DFT results

- tetragonal PdNiTl2F6 (P4/mmm), transition: Néel: PBE+U linear response Curie-Weiss temperature by linear response -519 K, magnon bandwidth by linear response 262 meV, magnon speed by linear response 49.4 km/s
- monoclinic Mn5K2O10 (C2/m), transition: Curie: PBE+U linear response Curie-Weiss temperature by linear response 224 K, magnon bandwidth by linear response 69 meV, spin-wave stiffness by linear response 63 meV Å²
- cubic PtRhMn2 (Fm-3m), transition: Curie: PBE linear response Curie-Weiss temperature by linear response -97 K
- CsMn4As3 (P4/mmm): r²SCAN linear response Curie-Weiss temperature by linear response -2461 K
- rhombohedral IrMnNa2O6 (R3), transition: Néel: PBE+U linear response Curie-Weiss temperature by linear response -603 K, magnon bandwidth by linear response 100 meV, magnon speed by linear response 28.0 km/s
- monoclinic Fe2Mn4Cs3Sb6 (C2/m), transition: Néel: r²SCAN linear response Curie-Weiss temperature by linear response 638 K
- CuFe3Cr2S8 (Imm2): r²SCAN linear response Curie-Weiss temperature by linear response -924 K
- rhombohedral MoTlCl6 (R3), transition: Néel: r²SCAN linear response Curie-Weiss temperature by linear response -297 K
- monoclinic Fe2O5P (C2/c), transition: Néel: PBE+U linear response Curie-Weiss temperature by linear response -128 K, magnon bandwidth by linear response 73 meV, magnon speed by linear response 15.3 km/s
- orthorhombic Fe2Mn3Se6 (C222), transition: Curie: r²SCAN linear response Curie-Weiss temperature by linear response -1212 K
- orthorhombic MnCuSe2 (Pna21), transition: Curie: PBE linear response Curie-Weiss temperature by linear response 317 K
- 12R-BaFeO3 (R-3m), transition: Curie: r²SCAN linear response Curie-Weiss temperature by linear response -582 K